* Mg<sub>4</sub>FeRh<sub>5</sub> (P4/mmm): r2SCAN, for the best-conducting or the mean polarisation (remark: above a zero of ε1 at 7.50 eV that is too damped to count) lowest plasmon excitation energy (polarization-averaged or polarized along the best-conducting direction) 15.36 eV
* beta-SrSi2 (I41/amd): linear response in PBEsol electron-phonon coupling constant λ 0.36
* SrV2O6 (Pnma): DFT-r2SCAN theoretical density 4.22 g/cm³, E<sub>hull</sub> (compound itself excluded from the hull) -3 meV per atom, cohesive energy of the solid 5.95 eV/atom
* AgCrO<sub>4</sub> (P-1): r2SCAN+U MFP above which phonons contribute half of κ<sub>L</sub> at 300 K from the Boltzmann transport equation with r²SCAN+U 12.7 nm, Γ<sub>4ph</sub>/Γ<sub>total</sub> of heat-carrying phonons at 300 K (r2SCAN+U, BTE) 21.1 %
* NbSiO<sub>4</sub> (I4<sub>1</sub>/amd): a calculation of effective masses (r2SCAN on HSE06's structure, without spin-orbit coupling) (remark: or more) minimum splitting between the top two valence bands near the VBM 3.00 eV, vertical energy spacing from the valence band edge to the next band below 3.00 eV
* tetradymite-type Bi<sub>2</sub>Te<sub>2</sub>Se: HSE06 with spin-orbit coupling where it matters average electron effective mass 0.22 mₑ
* cubic AgIn<sub>5</sub>S<sub>8</sub> (311) surface: DFT-r2SCAN surface energy γ 0.45 J/m²
* Cs<sub>2</sub>SiSe<sub>3</sub> (C2/m): r2SCAN+rVV10 mean atomic volume 36.2 Å³/atom
* La3HfPd12 (P4/mmm): the Boltzmann equation for a metal (on r2SCAN's electron-phonon coupling, with PBEsol's spin-orbit correction) electron MFP at 300 K (r²SCAN, incl. SOC correction if any) 24.4 nm, ρ<sub>ph</sub>(300 K) from r2SCAN with any SOC correction 11.03 micro-ohm cm, r2SCAN square-wire resistivity ρ (w = 8 nm, T = 300 K, any SOC correction included) 19.2 micro-ohm cm, r2SCAN Drude scattering time τ of electrons at 300 K, including any SOC correction 32.2 fs, electrical resistivity anisotropy ratio (max/min) 1.11, intrinsic (phonon-limited) resistivity along the easy transport direction at 300 K 10.67 micro-ohm cm
* Fe4RhSi (P4/mmm), (103) surface: DFT-r2SCAN work function 4.65 eV
* BaGa(BO3)F2 (P-62c): DFT-r2SCAN theoretical density 5.08 g/cm³, E<sub>hull</sub> (compound itself excluded from the hull) -17 meV per atom, cohesive energy of the solid 5.73 eV/atom
* ScCu<sub>4</sub>Hg (F-43m): DFT-PBEsol theoretical density 9.91 g/cm³, E<sub>hull</sub> (compound itself excluded from the hull) -61 meV per atom, DOS at E<sub>F</sub> 0.54 per eV per atom
* Cr<sub>2</sub>TiO<sub>5</sub> (011) surface (Cmcm): r2SCAN+U surface energy γ 1.24 J/m²
* Ta2Te (P4/nmm): vdW-DF3-opt2 theoretical density 12.62 g/cm³, E<sub>hull</sub> (compound itself excluded from the hull) -7 meV per atom, DOS at E<sub>F</sub> 0.81 per eV per atom
* Cd2ZnO3 (Imm2): DFT-r2SCAN largest principal value of the r2SCAN BTE lattice thermal conductivity tensor at 300 K 12.37 W/m-K
* Y<sub>2</sub>CuSn<sub>6</sub> (151) surface (Cmmm): DFT-r2SCAN surface energy γ 0.81 J/m²
* PbGe3Te4 (R3m): r2SCAN+rVV10 B<sub>0</sub> 32 GPa
* rock-salt magnesium selenide (Fm-3m): DFT-r2SCAN lattice thermal conductivity κ<sub>a</sub> at 300 K from r2SCAN BTE calculations 10.65 W/m-K, lattice thermal conductivity along the b axis at 300 K (BTE, r2SCAN) 10.65 W/m-K, c-axis lattice thermal conductivity at 300 K from the Boltzmann transport equation with r2SCAN 10.65 W/m-K, cutoff MFP giving half of the total lattice thermal conductivity at 300 K by the BTE with the r2SCAN meta-GGA 86.1 nm, isotopically pure average lattice thermal conductivity at 300 K (r2SCAN, BTE) 11.02 W/m-K, Γ<sub>4ph</sub>/Γ<sub>total</sub> of heat-carrying phonons (r2SCAN, 300 K) 20.9 %
* InAsF<sub>6</sub> (02-21) surface (R-3): r2SCAN+rVV10 surface energy γ 0.07 J/m²
* ScMo (Pm-3m): DFT-r2SCAN theoretical density 6.23 g/cm³, E<sub>hull</sub> (compound itself excluded from the hull) 433 meV per atom, cohesive energy of the solid 4.40 eV/atom, DOS at E<sub>F</sub> 1.42 per eV per atom
* tristrontium dinitride (Ia-3): G₀W₀@r2SCAN calculated smallest direct gap from G₀W₀, neglecting the electron–hole interaction 1.23 eV
* lithium orthotitanate (Cmcm): Boltzmann equation in r2SCAN Wigner coherence term as a fraction of the total lattice thermal conductivity at 300 K (r2SCAN, Boltzmann transport) 7.13 %, ratio of largest to smallest principal lattice thermal conductivity at 300 K from the phonon Boltzmann equation at the r²SCAN level 1.46, lowest directional κ<sub>L</sub> at 300 K (r2SCAN) 8.30 W/m-K, r2SCAN BTE mode-averaged phonon linewidth normalized by frequency at 300 K 2.09 %, directionally averaged lattice thermal conductivity κ<sub>L</sub> at 300 K from the r2SCAN phonon BTE 10.03 W/m-K
* rhombohedral Lu<sub>6</sub>UO<sub>12</sub>: DFT-r2SCAN magnetization M 0.00 Bohr magnetons per atom
* cubic zirconium monocarbide: r2SCAN+rVV10 calculated band-gap energy 0.00 eV
* Ag2HgSnTe4 (I-4), temperature: 300: Boltzmann equation in r2SCAN+rVV10 r2SCAN BTE mode-averaged phonon linewidth normalized by frequency at 300 K 5.89 %, Wigner coherence term as a fraction of the total lattice thermal conductivity at 300 K (r2SCAN, Boltzmann transport) 14.67 %
* SrDy<sub>2</sub>O<sub>4</sub> (Pnma): r2SCAN, of the electrons alone, at long wavelengths birefringence 0.051, index of refraction 1.975
* Cd<sub>2</sub>Zn<sub>2</sub>TeSe<sub>3</sub> (C2): DFT-HSE06 calculated minimum direct energy gap 1.78 eV, calculated band gap with SOC 1.61 eV
* TaW2 (Fmmm): DFT-r2SCAN theoretical density 18.44 g/cm³, E<sub>hull</sub> (compound itself excluded from the hull) 51 meV per atom, cohesive energy of the solid 8.03 eV/atom, DOS at E<sub>F</sub> 0.41 per eV per atom
* Zn2GaO2N (Cmc21), temperature: 600, bands: hse06, carriers: electrons, doping: 19: AMSET without the carriers' screening of phonons (r2SCAN's bands fitted to HSE06's, with spin-orbit coupling) Seebeck coefficient calculated with AMSET at 600 K and an electron concentration of 10¹⁹ cm⁻³ -185 μV/K, peak n-type thermoelectric power factor S²σ at 600 K from AMSET 2.9 μW/(cm K²), peak n-type thermoelectric power factor S²σ at 600 K along the most favorable axis, from AMSET 3.0 μW/(cm K²), thermoelectric power factor (PF) anisotropy ratio, best/worst axis, with electron doping optimised for the best axis (AMSET, T = 600 K) 1.1, ZT at optimal n-type doping (T = 600 K, assumed κ<sub>L</sub>) 0.15
* CaBi2Ta2O9 (I4/mmm), (101) surface: DFT-r2SCAN (remark: perhaps lowered by a distortion) surface energy γ 0.93 J/m²
* L10 MnGa (201) surface (P4/mmm): DFT-r2SCAN work function 4.33 eV
* InGeSe (R-3m): DFT-HSE06 E<sub>f</sub> -0.42 eV/atom